First-principles data

Calculations on an O-site vacancy (V_O) in HZO (#7) (atomically ordered alloy, global-minimum geometry for each charge state q) with HSE06 (remark: not checked against measurements) yield a lowest principal value of the force dipole tensor at defect charge q = +2, Fermi level at the top of the valence band (positive when it dilates the crystal) of -5.1 eV, a middle principal elastic dipole moment at charge +2, Fermi level at VBM (sign convention: positive expands the crystal) of 3.9 eV and a largest principal elastic dipole component, q = +2, Fermi level referenced to and set at the VBM (positive sign for lattice dilation) of 5.0 eV.
Calculations on the N-Ti pair (N_i–Ti_Hf) in monoclinic hafnia (most favourable atomic arrangement for each defect charge) with r2SCAN (remark: the supercell may bias an open shell's anisotropy; not checked against measurements) yield a lowest principal value of the force dipole tensor at defect charge q = +2, Fermi level at the top of the valence band (positive when it dilates the crystal) of -3.5 eV, a middle principal elastic dipole moment at charge +2, Fermi level at VBM (sign convention: positive expands the crystal) of -0.1 eV and a largest principal elastic dipole component, q = +2, Fermi level referenced to and set at the VBM (positive sign for lattice dilation) of 3.2 eV.
With r2SCAN, we obtain for the vacancy-N pair (V_Si–N_C) in 4H-silicon carbide (most favourable atomic arrangement for each defect charge) (remark: not checked against measurements) a lowest principal value of the force dipole tensor at defect charge q = -1, Fermi level at the top of the valence band (positive when it dilates the crystal) of -3.8 eV, a middle principal elastic dipole moment at charge -1, Fermi level at VBM (sign convention: positive expands the crystal) of -1.0 eV and a largest principal elastic dipole component, q = -1, Fermi level referenced to and set at the VBM (positive sign for lattice dilation) of 5.2 eV.
With DD-r2SCAN, we obtain for Ag incorporated on the Zr sublattice (Ag_Zr) in baddeleyite (zirconium dioxide) (most favourable atomic arrangement for each defect charge) (remark: the supercell may bias an open shell's anisotropy; not checked against measurements) a lowest principal value of the force dipole tensor at defect charge q = -2, Fermi level at the top of the valence band (positive when it dilates the crystal) of 2.5 eV, a middle principal elastic dipole moment at charge -2, Fermi level at VBM (sign convention: positive expands the crystal) of 9.7 eV and a largest principal elastic dipole component, q = -2, Fermi level referenced to and set at the VBM (positive sign for lattice dilation) of 15.2 eV.
Calculations on Si on Ga's site next to interstitial O in InGaZnO4 (P2/m) (with its cations ordered, in its lowest form at each charge) with DD-r2SCAN (remark: not checked against measurements) yield a lowest principal value of the force dipole tensor at defect charge q = -1, Fermi level at the top of the valence band (positive when it dilates the crystal) of -4.0 eV, a middle principal elastic dipole moment at charge -1, Fermi level at VBM (sign convention: positive expands the crystal) of 5.4 eV and a largest principal elastic dipole component, q = -1, Fermi level referenced to and set at the VBM (positive sign for lattice dilation) of 11.0 eV.
With DD-r2SCAN, we obtain for a Be interstitial defect (Be_i) in gallium(III) nitride (most favourable atomic arrangement for each defect charge) (remark: not checked against measurements) a lowest principal value of the force dipole tensor at defect charge q = +2, Fermi level at the top of the valence band (positive when it dilates the crystal) of 8.9 eV, a middle principal elastic dipole moment at charge +2, Fermi level at VBM (sign convention: positive expands the crystal) of 8.9 eV and a largest principal elastic dipole component, q = +2, Fermi level referenced to and set at the VBM (positive sign for lattice dilation) of 9.2 eV.
With r2SCAN, we obtain for interstitial Si in zinc-blende GaP (F-43m) (in the lowest form on its migration path) (remark: a rival form or path lies close; not checked against measurements) a minimum principal component of the elastic dipole tensor for q = 0 (positive = expansive) of 5.9 eV, a second-largest principal component of the elastic dipole tensor for charge state 0 (positive if the defect expands the lattice) of 11.7 eV and a largest eigenvalue of the defect force-dipole tensor at charge 0 (positive when the defect expands the lattice) of 22.5 eV.
Calculations on F on O's site next to a vacancy of O in alpha-quartz GeO2 (P3121) (in the lowest form on its migration path) with HSE06 (remark: a rival form or path lies close; not checked against measurements) yield a lowest principal value of the force dipole tensor at defect charge q = +1, Fermi level at the top of the valence band (positive when it dilates the crystal) of -4.6 eV, a middle principal elastic dipole moment at charge +1, Fermi level at VBM (sign convention: positive expands the crystal) of -3.7 eV and a largest principal elastic dipole component, q = +1, Fermi level referenced to and set at the VBM (positive sign for lattice dilation) of 1.1 eV.
Calculations on C on N's site next to interstitial H in wurtzite AlN (P63mc) (in its lowest form at each charge) with r2SCAN (remark: not checked against measurements) yield a lowest principal value of the force dipole tensor at defect charge q = +1, Fermi level at the top of the valence band (positive when it dilates the crystal) of 3.0 eV, a middle principal elastic dipole moment at charge +1, Fermi level at VBM (sign convention: positive expands the crystal) of 8.3 eV and a largest principal elastic dipole component, q = +1, Fermi level referenced to and set at the VBM (positive sign for lattice dilation) of 10.1 eV.
Calculations on the B-Al pair (B_C–Al_C) in carbon (#227) (most favourable atomic arrangement for each defect charge) with r2SCAN yield a minimum principal component of the elastic dipole tensor for q = 0 (positive = expansive) of 18.9 eV, a second-largest principal component of the elastic dipole tensor for charge state 0 (positive if the defect expands the lattice) of 36.9 eV and a largest eigenvalue of the defect force-dipole tensor at charge 0 (positive when the defect expands the lattice) of 36.9 eV.
With r2SCAN, we obtain for a B interstitial defect (B_i) in β-silicon nitride (in the lowest-energy configuration along its migration path) (remark: a rival form or path lies close; not checked against measurements) a lowest principal value of the force dipole tensor at defect charge q = -1, Fermi level at the top of the valence band (positive when it dilates the crystal) of 1.8 eV, a middle principal elastic dipole moment at charge -1, Fermi level at VBM (sign convention: positive expands the crystal) of 18.7 eV and a largest principal elastic dipole component, q = -1, Fermi level referenced to and set at the VBM (positive sign for lattice dilation) of 32.7 eV.
With DD-r2SCAN, we obtain for the vacancy-N pair (V_O–N_O) in alpha-aluminum oxide (#167) (most favourable atomic arrangement for each defect charge) (remark: not checked against measurements) a lowest principal value of the force dipole tensor at defect charge q = -1, Fermi level at the top of the valence band (positive when it dilates the crystal) of -2.8 eV, a middle principal elastic dipole moment at charge -1, Fermi level at VBM (sign convention: positive expands the crystal) of 3.6 eV and a largest principal elastic dipole component, q = -1, Fermi level referenced to and set at the VBM (positive sign for lattice dilation) of 9.0 eV.